Simulation summary

Crystal; System; Functional; Remark; Initial-state In 1s core-level binding energy shift relative to the In average in the defect-free film [eV]; Initial-state In 1s core-level binding energy shift relative to the same atom in the defect-free structure [eV]
amorphous In₂O₃; "In atom (bonded to 5 O; 3.18 Å from the defect) at interstitial H (charge +1; as a hydroxyl; nearest metals In at 2.6 Å, In at 2.7 Å, In at 2.8 Å, In at 2.9 Å and In at 2.9 Å)"; DFT (r2SCAN); "not checked against measurements; a learned potential made the glass; without the cell's charged background, about 0.2 eV higher per unit of positive charge; with the core hole its sign may differ"; 0.28; 0.09
a-In–Ga–Zn–O with cation ratio In:Ga:Zn = 2:3:1; "In atom (bonded to 4 O; to 5 O without the defect; 2.25 Å from the defect) at an O vacancy (charge +2; the missing O was bonded to 4 In; nearest metals In at 2.0 Å, In at 2.3 Å, In at 2.3 Å, In at 2.4 Å and Ga at 3.8 Å)"; DFT (r2SCAN); "not checked against measurements; a learned potential made the glass; includes a lasting rearrangement of the glass; without the cell's charged background, about 0.2 eV higher per unit of positive charge; with the core hole its sign may differ"; 0.74; 0.43
amorphous In-Ga-Zn oxide (In:Ga:Zn = 3:2:1); "In atom (bonded to 5 O; to 6 O without the defect; 2.14 Å from the defect) at an O vacancy (charge 0; the missing O was bonded to 3 In and 1 Ga; nearest metals In at 1.9 Å, In at 2.1 Å, In at 2.4 Å, Ga at 2.4 Å and Ga at 3.7 Å)"; DFT (r2SCAN); "not checked against measurements; a learned potential made the glass; it may ionize in a larger cell; with the core hole its sign may differ"; 0.08; 0.29
amorphous indium gallium oxide with an atomic In:Ga ratio of 2:1; "In atom (bonded to 6 O; 2.55 Å from the defect) at interstitial H (charge +1; as a hydroxyl; nearest metals In at 2.5 Å, In at 2.6 Å, In at 2.8 Å, Ga at 2.8 Å and In at 3.1 Å)"; DFT (r2SCAN); "not checked against measurements; a learned potential made the glass; without the cell's charged background, about 0.2 eV higher per unit of positive charge; with the core hole its sign may differ"; -0.10; 0.12
amorphous indium zinc oxide with an atomic In:Zn ratio of 2:1; "In atom (bonded to 5 O; to 6 O without the defect; 3.80 Å from the defect) at interstitial H (charge -1; as a hydroxyl; nearest metals Zn at 2.5 Å, In at 2.6 Å, In at 2.6 Å, Zn at 2.7 Å and In at 2.9 Å)"; DFT (r2SCAN); "not checked against measurements; a learned potential made the glass; it may ionize in a larger cell; metals trap two of the electrons, and in HSE06 such forms are almost never as stable as charge +1; includes a lasting rearrangement of the glass; without the cell's charged background, about 0.2 eV higher per unit of positive charge; with the core hole its sign may differ"; 0.20; 0.29
a-In–Ga–Zn–O with cation ratio In:Ga:Zn = 3:1:2; "In atom (bonded to 5 O and 1 H; to 6 O without the defect; 2.14 Å from the defect) at an O vacancy holding two H (charge 0; as two H on metals; the missing O was bonded to 4 In; nearest metals In at 2.1 Å, In at 2.2 Å, In at 2.5 Å, In at 2.5 Å and Ga at 3.6 Å)"; DFT (r2SCAN); "not checked against measurements; a learned potential made the glass; with the core hole its sign may differ"; 0.35; 0.29
amorphous InGaZnO4 (cooled at 270 K/ps); "In atom (bonded to 5 O and 1 H; to 6 O without the defect; 2.02 Å from the defect) at an O vacancy with one H 3.6 Å away (charge -1; as H on metal; the missing O was bonded to 2 In and 1 Ga; the metals nearest to the vacant site are Zn at 1.5 Å, In at 1.9 Å, Zn at 2.1 Å, Zn at 2.6 Å and Ga at 3.0 Å)"; DFT (r2SCAN); "not checked against measurements; a learned potential made the glass; metals trap two of the electrons, and in HSE06 such forms are almost never as stable as charge +1; includes a lasting rearrangement of the glass; without the cell's charged background, about 0.2 eV higher per unit of positive charge; with the core hole its sign may differ"; 0.30; 0.13
amorphous In-Zn oxide (In:Zn = 1:2); "In atom (bonded to 7 O; to 6 O without the defect; 2.68 Å from the defect) at interstitial H (charge -1; as a hydroxyl; nearest metals Zn at 2.2 Å, Zn at 2.4 Å, Zn at 2.5 Å, In at 2.7 Å and In at 2.7 Å)"; DFT (r2SCAN); "not checked against measurements; a learned potential made the glass; metals trap two of the electrons, and in HSE06 such forms are almost never as stable as charge +1; includes a lasting rearrangement of the glass; without the cell's charged background, about 0.2 eV higher per unit of positive charge; with the core hole its sign may differ"; 0.06; 0.31
a-In–Ga–Zn–O with cation ratio In:Ga:Zn = 5:1:3; "In atom (bonded to 4 O; to 5 O without the defect; 2.58 Å from the defect) at an O vacancy (charge +2; the missing O was bonded to 2 In and 2 Zn; nearest metals Zn at 2.4 Å, In at 2.6 Å, Zn at 2.6 Å, In at 2.7 Å and In at 3.3 Å)"; DFT (r2SCAN); "not checked against measurements; a learned potential made the glass; includes a lasting rearrangement of the glass; without the cell's charged background, about 0.2 eV higher per unit of positive charge; with the core hole its sign may differ"; 0.20; -0.05
a-In–Ga–Zn–O with cation ratio In:Ga:Zn = 2:1:1; "In atom (bonded to 5 O; 2.80 Å from the defect) at an O vacancy with one H 2.1 Å away (charge -1; as H on metal; the missing O was bonded to 2 In and 1 Ga; the metals nearest to the vacant site are Ga at 1.5 Å, In at 1.7 Å, In at 2.3 Å, Ga at 3.8 Å and In at 3.9 Å)"; DFT (r2SCAN); "not checked against measurements; a learned potential made the glass; metals trap two of the electrons, and in HSE06 such forms are almost never as stable as charge +1; without the cell's charged background, about 0.2 eV higher per unit of positive charge; with the core hole its sign may differ"; 0.11; 0.11
a-In–Ga–Zn–O with cation ratio In:Ga:Zn = 2:1:2; "In atom (bonded to 5 O; to 6 O without the defect; 2.45 Å from the defect) at an O vacancy (charge 0; the missing O was bonded to 2 In and 2 Ga; nearest metals In at 1.9 Å, Ga at 2.1 Å, Ga at 2.2 Å, In at 2.4 Å and Zn at 2.9 Å)"; DFT (r2SCAN); "not checked against measurements; a learned potential made the glass; it may ionize in a larger cell; with the core hole its sign may differ"; 0.70; 0.28
a-In–Ga–Zn–O with cation ratio In:Ga:Zn = 10:1:1; "In atom (with a share of the trapped electrons; neighbours O at 2.08, 2.15, 2.16 and 2.20 Å; nearest metal In at 2.96 Å; 2.75 Å from the defect) at an O vacancy (charge 0; the missing O was bonded to 3 In; nearest metals In at 2.1 Å, In at 2.2 Å, In at 2.8 Å, In at 3.6 Å and In at 3.6 Å)"; DFT (r2SCAN); "not checked against measurements; a learned potential made the glass; it may ionize in a larger cell; includes a lasting rearrangement of the glass; with the core hole its sign may differ"; 0.32; 0.82
amorphous indium gallium oxide with an atomic In:Ga ratio of 3:1; "In atom (bonded to 5 O; to 6 O without the defect; 2.47 Å from the defect) at an O vacancy holding one H (charge +1; as H on metal; the missing O was bonded to 3 In and 1 Ga; nearest metals In at 2.1 Å, Ga at 2.2 Å, In at 2.2 Å, In at 2.5 Å and In at 3.4 Å)"; DFT (r2SCAN); "not checked against measurements; a learned potential made the glass; without the cell's charged background, about 0.2 eV higher per unit of positive charge; with the core hole its sign may differ"; -0.35; 0.44
amorphous In-Zn oxide (In:Zn = 5:1); "In atom (neighbours O at 2.10, 2.16, 2.16, 2.21, 2.22 and 2.35 Å; nearest metal In at 2.95 Å; 2.31 Å from the defect) at an O vacancy (charge +2; the missing O was bonded to 4 In; nearest metals In at 2.3 Å, In at 2.7 Å, In at 2.7 Å, In at 2.9 Å and In at 3.5 Å)"; DFT (r2SCAN); "not checked against measurements; a learned potential made the glass; includes a lasting rearrangement of the glass; without the cell's charged background, about 0.2 eV higher per unit of positive charge; with the core hole its sign may differ"; 0.03; -0.54
amorphous indium zinc oxide with an atomic In:Zn ratio of 1:1; "In atom (bonded to 6 O; 3.87 Å from the defect) at an O vacancy with one H 4.1 Å away (charge -1; as H on metal; the missing O was bonded to 2 In and 2 Zn; the metals nearest to the vacant site are Zn at 1.6 Å, In at 1.8 Å, In at 2.5 Å, In at 3.1 Å and Zn at 3.3 Å)"; DFT (r2SCAN); "not checked against measurements; a learned potential made the glass; metals trap two of the electrons, and in HSE06 such forms are almost never as stable as charge +1; without the cell's charged background, about 0.2 eV higher per unit of positive charge; with the core hole its sign may differ"; 0.06; 0.00
a-In–Ga–Zn–O with cation ratio In:Ga:Zn = 4:1:1; "In atom (bonded to 6 O; 2.76 Å from the defect) at interstitial H (charge +1; as a hydroxyl; nearest metals In at 2.5 Å, In at 2.5 Å, In at 2.8 Å, In at 3.0 Å and In at 3.3 Å)"; DFT (r2SCAN); "not checked against measurements; a learned potential made the glass; without the cell's charged background, about 0.2 eV higher per unit of positive charge; with the core hole its sign may differ"; -0.33; 0.25
amorphous In-Ga oxide (In:Ga = 1:1); "In atom (bonded to 4 O; to 5 O without the defect; 2.68 Å from the defect) at an O vacancy (charge +2; the missing O was bonded to 2 In and 1 Ga; nearest metals In at 2.1 Å, In at 2.7 Å, Ga at 3.0 Å, Ga at 3.0 Å and Ga at 3.2 Å)"; DFT (r2SCAN); "not checked against measurements; a learned potential made the glass; includes a lasting rearrangement of the glass; without the cell's charged background, about 0.2 eV higher per unit of positive charge; with the core hole its sign may differ"; 0.22; -0.14
amorphous indium gallium oxide with an atomic In:Ga ratio of 1:2; "In atom (with a share of the trapped electrons; neighbours O at 2.13, 2.24, 2.25 and 2.31 Å; nearest metal Ga at 2.78 Å; 2.2 Å from the defect) at an O vacancy (charge 0; the missing O was bonded to 3 Ga; nearest metals Ga at 1.5 Å, In at 2.2 Å, Ga at 2.8 Å, Ga at 2.9 Å and Ga at 3.4 Å)"; DFT (r2SCAN); "not checked against measurements; a learned potential made the glass; with the core hole its sign may differ"; 0.01; -0.52